Q: What does RPBE on r²SCAN geometries give for a W interstitial in Ta₄N₅ (space group I4/m) (remark: not checked against measurements)?
A: The solution energy of W relative to bulk W is 2.99 eV.

Task: estimate the HSE06 on r²SCAN geometries result for an In atom (bonded to 6 O; 3.59 Å from the defect) at interstitial H (charge +1; as a hydroxyl; nearest metals In at 2.6 Å, In at 2.8 Å, In at 2.8 Å, Ga at 3.3 Å and In at 3.6 Å) in amorphous In-Ga oxide (In:Ga = 2:1) (remark: such values missed their lab check, which had only other elements; a learned potential made the glass).
Answer: indium-115 quadrupolar coupling C_Q 162 MHz

Q: What does r²SCAN+rVV10//rev-vdW-DF2 give for Mo((CH₃)₃CN)2Cl₂* → Mo((CH₃)₃CN)Cl₂* + (CH₃)₃CN* on Mo(110) with 24.0 B nm⁻² preadsorbed (1.75 nm² of surface per periodic cell) (remark: the same calculation in rev-vdW-DF2 missed its lab check on clean surfaces' barriers; an adsorbed state may be short-lived; the barrier may be far too high, as the path may not begin at the reactant's lowest pose; the search may have missed a lower arrangement of the layer)?
A: The barrier height from the adsorbed reactant to the transition state is 2.41 eV.

Q: What does r²SCAN+rVV10 give for a cluster of 4 Sn atoms on a single layer of 1T-PtSe₂ (lowest in energy among the flat-lying isomers)?
A: The d_min(Sn-Sn) in the cluster is 2.90 Å, the distance to the nearest surface Se atom is 2.79 Å, the Bader net charge on the supported cluster (positive = electron-deficient) is 0.76 e, the net Hirshfeld spin moment of the cluster is 0.3 Bohr magnetons and the cluster–support adhesion energy, E_adh (gas-phase cluster fixed in the adsorbed geometry as reference, positive for binding) is 1.56 eV.

Task: estimate the r²SCAN ΔSCF result for the complex formed by Ga-site Zn and As-site Si in GaAs (charge 0, atom: Ga with 1 Si at 2.38 Å and 3 As at 2.46 to 2.50 Å, 2.4 Å from the defect) (remark: such values missed their lab check, which had only other elements; one k-point can split like atoms by about 0.3 eV).
Answer: initial-state Ga 2p binding-energy shift with respect to the pristine crystal -0.31 eV

Q: What does transition-state theory on HSE06-D3(BJ)//r²SCAN+rVV10 give for the reaction O-Zr(MeCp)2(OMe)* + NH3 → O-Zr(MeCp)2(NH2)* + MeOH (co-reactant's ligand exchange; following O-H* + Zr(MeCp)2Me(OMe) → O-Zr(MeCp)2(OMe)* + CH4; the grafted Zr is bonded to one O of the surface) on α-cristobalite SiO2(101) with 4.9 single silanols per nm² (1.63 nm² cell) (remark: r2SCAN+rVV10 missed its lab check on barriers; the products lie above the transition state)?
A: The log10 of the pseudo-first-order rate constant (s⁻¹) for reaction of a free site with the gas at 1 Torr and 100 °C is -1.1, the log10 of the pseudo-first-order rate constant (s⁻¹) for reaction of a free site with the gas at 1 Torr and 200 °C is -0.4, the log10 of the pseudo-first-order rate constant (s⁻¹) for reaction of a free site with the gas at 1 Torr and 300 °C is 0.1, the log10 of the pseudo-first-order rate constant (s⁻¹) for reaction of a free site with the gas at 1 Torr and 400 °C is 0.4, the lg(k/s⁻¹) for passage over the barrier from the adsorbed state at 100 °C is 2.8 and the lg(k/s⁻¹) for passage over the barrier from the adsorbed state at 200 °C is 4.8.

Task: estimate the hybrid DFT (HSE06) result for an O vacancy with added NH near the a-SiO₂/a-InGaZnO₄ interface (3.3 Å into the a-InGaZnO₄ from interface 1) (remark: one site in one model; the passivant doesn't stay bonded at the defect; its depth differs with its charge).
Answer: integrated spin density in charge state +5 1 Bohr magnetons and largest atomic Hirshfeld spin population, on N, charge state +5 0.50 Bohr magnetons

Q: What does PBEsol on HSE06 geometries give for the complex formed by the Mg vacancy and Mg-site Ga in MgO (charge +2, spin 3/2, about C2v symmetry, nucleus: O with 5 Mg at 2.13 to 2.23 Å, with the most spin, mean of 2 alike)?
A: The Fermi contact hyperfine coupling a_iso of ¹⁷O is -7.89 MHz, the ¹⁷O dipolar hyperfine coupling T (A∥ = a_iso + 2T) is -22.2 MHz, the ¹⁷O NQCC is -7.68 MHz and the net spin within the atom's Voronoi cell is 0.501 electrons.